r2SCAN run on nickel monosilicide (#62), Pᵢ diffusion, at rest P takes a site of Si and pushes that atom out, at the highest saddle for diffusion within the (001) plane, P next to 4 Ni and 2 Si, host Ni displaced off the lattice sites finished: lower vibrational energy ħω of P perpendicular to the migration path (host atoms fixed) = 44 meV, higher P vibrational frequency ħω normal to the jump path in a rigid host lattice = 51 meV
r2SCAN run on ditantalum nitride (#162), Pᵢ diffusion, at rest P takes a site of N and pushes that atom out, at the highest saddle for diffusion within the (001) plane, P next to 6 Ta and 2 N, host Ta displaced off the lattice sites finished: lower vibrational energy ħω of P perpendicular to the migration path (host atoms fixed) = 39 meV, higher P vibrational frequency ħω normal to the jump path in a rigid host lattice = 81 meV
r2SCAN run on Al (Fm-3m), P migration by the interstitial mechanism, at the highest saddle for diffusion in three dimensions, P next to 4 Al finished: lower vibrational energy ħω of P perpendicular to the migration path (host atoms fixed) = 44 meV, higher P vibrational frequency ħω normal to the jump path in a rigid host lattice = 44 meV